Computed values

| Compound | Symmetry | Case | Functional | Remark | ⁷⁵As nuclear quadrupole coupling constant [MHz] | Site spin magnetisation (Voronoi-cell integration) [electrons] |
|---|---|---|---|---|---|---|
| zinc-blende GaAs | F-43m | Se on As's site next to interstitial H, charge +1, spin 1/2, about C3v symmetry, nucleus: As with 4 Ga at 2.44 to 2.45 Å, 8.56 Å from the atom with the most spin, mean of 3 alike | DD-PBE0 on HSE06 geometries | this charge is never the stable one | -6.57 | 0.013 |